Formula & Space group & Case & observed & Functional & Remark & E$_{surf}$ [J m-2] \\
\hline
ordered Zr$_{0.5}$Ti$_{0.5}$O$_2$ & C2, no. 5 & (100) slab, 9.7 Å film & - & SevenNet-l3i5+D3(BJ) (machine-learned potential) & - & 1.1 \\
rhombohedral Sb & R-3m & (0001) surface, 14.7 Å film & - & PBEsol & - & 0.3 \\
MoRu & P$\bar{6}$m2, no. 187 & (11$\bar{2}$0) slab, 5.5 Å film & - & r²SCAN+SOC & doubtful: it includes the strain energy of another functional's geometry & 2.8 \\
TiSiO4 & Cmmm & (010) surface, 12.5 Å film & - & LDA & - & 1.3 \\
MgHf2N3I & P4/mmm & (110) surface, 9.0 Å film & - & PET-OMat-S (machine-learned potential) & - & 0.4 \\
InGa2AsSb2 & P3m1 & (11-20) surface, 6.6 Å film & - & BLYP & doubtful: it includes the strain energy of another functional's geometry & 0.3 \\
FeSeTe & Pmn2$_1$, no. 31 & (100) slab, 3.8 Å film & - & PBEsol & doubtful: it includes the strain energy of another functional's geometry & 0.9 \\
CSi$_2$ & Imm2, no. 44 & (100) slab, 8.1 Å film & - & PBEsol & doubtful: it includes the strain energy of another functional's geometry & 1.9 \\
Ti2SiGe & P-6m2 & (010) surface, 7.0 Å film & - & PBE & doubtful: it includes the strain energy of another functional's geometry & 1.7 \\
Au & Fm-3m & (311) surface, 3.7 Å film & Au (Fm-3m): mean surface energy 1.4 J/m² (solid-vapor) & PBE & doubtful: it includes the strain energy of another functional's geometry & 0.9 \\
ordered CdS$_{0.5}$Te$_{0.5}$ & R3m, no. 160 & (11$\bar{2}$0) slab, 6.7 Å film & - & PET-OMAD-S (machine-learned potential) & - & 0.3 \\
N$_2$SiZn & P3m1, no. 156 & (11$\bar{2}$0) slab, 4.6 Å film & - & MACE-MPA-0+D3(BJ) (machine-learned potential) & - & 1.7 \\
LaLuO3 & Pnma & (100) surface, 6.0 Å film & - & PBE & - & 1.0 \\
orthorhombic RuTe$_2$ & - & (010) slab, 6.4 Å film & - & PBE & doubtful: it includes the strain energy of another functional's geometry & 0.9 \\
CuNiTiZn & P4mm, no. 99 & (110) slab, 8.6 Å film & - & r²SCAN+rVV10 & doubtful: it includes the strain energy of another functional's geometry & 1.8 \\
MoSi$_6$W$_2$ & C222, no. 21 & (001) slab, 19.8 Å film & - & revPBE & doubtful: it includes the strain energy of another functional's geometry & 1.9 \\
ordered Hf$_{0.5}$Ti$_{0.5}$O$_2$ & I$\bar{4}$m2, no. 119 & (100) slab, 3.9 Å film & - & PBE & doubtful: it includes the strain energy of another functional's geometry & 0.6 \\
Ga$_2$InO$_6$Sc & P$\bar{3}$m1, no. 164 & (10$\bar{1}$0) slab, 11.5 Å film & - & PBE & doubtful: it includes the strain energy of another functional's geometry & 0.9 \\
O$_4$TiV & Cmmm, no. 65 & (100) slab, 9.8 Å film & - & MACE-MPA-0 (machine-learned potential) & - & 0.5 \\
hcp Al & P63/mmc & (10-10) surface, 14.8 Å film & Al (Fm-3m): mean surface energy 1.14 J/m² (at 23-32% of melting temperature, possibly oxidized surface, void annealing) & MS2 & doubtful: it includes the strain energy of another functional's geometry & 1.0 \\
orthorhombic CaH$_2$ & - & (010) slab, 5.4 Å film & - & PET-OMat-S (machine-learned potential) & - & 0.7 \\
LuF3 & P-3m1 & (10-10) surface, 13.4 Å film & - & PBE & - & 0.3 \\
SiTa$_2$ & I4/mcm, no. 140 & (101) slab, 3.9 Å film & - & PET-OMAD-S (machine-learned potential) & - & 2.6 \\
tetragonal OSZr & - & (100) slab, 3.6 Å film & - & rSCAN & doubtful: it includes the strain energy of another functional's geometry & 0.4 \\